Simulation summary

[scalar-relativistic ωB97M-V] isolated Al⁰–Al⁰ atom pair, lowest electronic state found, classical scattering, repulsive part of the potential, vs. center-of-mass energy (remark: not checked against measurements): transport cross-section σtr at E = 100 eV = 2.59 Å², transport cross-section σtr at E = 300 eV = 1.39 Å², transport cross-section σtr at E = 1000 eV = 0.608 Å², transport cross-section σtr at E = 3000 eV = 0.239 Å²
[scalar-relativistic MP2] an isolated pair of neutral Ar and Mo atoms, lowest electronic state found, classical scattering by the repulsive part of the potential, by centre-of-mass energy (remark: not checked against measurements): transport cross-section σtr at E = 100 eV = 4.08 Å², transport cross-section σtr at E = 300 eV = 2.45 Å², transport cross-section σtr at E = 1000 eV = 1.26 Å², transport cross-section σtr at E = 3000 eV = 0.606 Å²
[scalar-relativistic CCSD(T)] Br–Pd pair (neutral atoms, isolated), lowest electronic state found, classical scattering, repulsive part of the potential, vs. center-of-mass energy (remark: not checked against measurements): transport cross-section σtr at E = 100 eV = 4.52 Å², transport cross-section σtr at E = 300 eV = 2.96 Å², transport cross-section σtr at E = 1000 eV = 1.65 Å²
[scalar-relativistic ωB97M-V] Nb–Hg pair (neutral atoms, isolated), lowest electronic state found, classical scattering, repulsive part of the potential, vs. center-of-mass energy (remark: not checked against measurements): transport cross-section σtr at E = 100 eV = 5.43 Å², transport cross-section σtr at E = 300 eV = 3.50 Å², transport cross-section σtr at E = 1000 eV = 2.04 Å², transport cross-section σtr at E = 3000 eV = 1.13 Å²
[scalar-relativistic r²SCAN] Ni–Ga pair (neutral atoms, isolated), lowest electronic state found, classical scattering, repulsive part of the potential, vs. center-of-mass energy (remark: not checked against measurements): transport cross-section σtr at E = 100 eV = 3.53 Å², transport cross-section σtr at E = 300 eV = 2.23 Å², transport cross-section σtr at E = 1000 eV = 1.19 Å², transport cross-section σtr at E = 3000 eV = 0.602 Å²
[scalar-relativistic Hartree-Fock] Be–K pair (neutral atoms, isolated), lowest electronic state found, classical scattering, repulsive part of the potential, vs. center-of-mass energy (remark: not checked against measurements): transport cross-section σtr at E = 100 eV = 2.05 Å², transport cross-section σtr at E = 300 eV = 0.930 Å², transport cross-section σtr at E = 1000 eV = 0.351 Å², transport cross-section σtr at E = 3000 eV = 0.123 Å²
[scalar-relativistic ωB97M-V] an isolated pair of neutral Pd and Pt atoms, lowest electronic state found, classical scattering by the repulsive part of the potential, by centre-of-mass energy (remark: not checked against measurements): transport cross-section σtr at E = 100 eV = 5.26 Å², transport cross-section σtr at E = 300 eV = 3.47 Å², transport cross-section σtr at E = 1000 eV = 2.05 Å², transport cross-section σtr at E = 3000 eV = 1.17 Å²
[scalar-relativistic PBE0] H–Rb pair (neutral atoms, isolated), lowest electronic state found, classical scattering, repulsive part of the potential, vs. center-of-mass energy (remark: not checked against measurements): transport cross-section σtr at E = 100 eV = 1.08 Å², transport cross-section σtr at E = 300 eV = 0.458 Å², transport cross-section σtr at E = 1000 eV = 0.151 Å², transport cross-section σtr at E = 3000 eV = 0.0479 Å²
[scalar-relativistic LDA] isolated La⁰–La⁰ atom pair, lowest electronic state found, classical scattering, repulsive part of the potential, vs. center-of-mass energy (remark: not checked against measurements): transport cross-section σtr at E = 100 eV = 6.27 Å², transport cross-section σtr at E = 300 eV = 3.92 Å², transport cross-section σtr at E = 1000 eV = 2.13 Å², transport cross-section σtr at E = 3000 eV = 1.14 Å²
[scalar-relativistic r²SCAN] N–Ir pair (neutral atoms, isolated), lowest electronic state found, classical scattering, repulsive part of the potential, vs. center-of-mass energy (remark: not checked against measurements): transport cross-section σtr at E = 100 eV = 2.61 Å², transport cross-section σtr at E = 300 eV = 1.67 Å², transport cross-section σtr at E = 1000 eV = 0.882 Å², transport cross-section σtr at E = 3000 eV = 0.422 Å²
[scalar-relativistic PBE0] an isolated pair of neutral Co and Os atoms, lowest electronic state found, classical scattering by the repulsive part of the potential, by centre-of-mass energy (remark: not checked against measurements): transport cross-section σtr at E = 100 eV = 3.96 Å², transport cross-section σtr at E = 300 eV = 2.65 Å², transport cross-section σtr at E = 1000 eV = 1.56 Å², transport cross-section σtr at E = 3000 eV = 0.881 Å²
[scalar-relativistic CCSD(T)] Fe–Y pair (neutral atoms, isolated), lowest electronic state found, classical scattering, repulsive part of the potential, vs. center-of-mass energy (remark: not checked against measurements; a point of its curve is missing; less sure, as one determinant describes the pair poorly): transport cross-section σtr at E = 100 eV = 3.58 Å², transport cross-section σtr at E = 300 eV = 2.33 Å²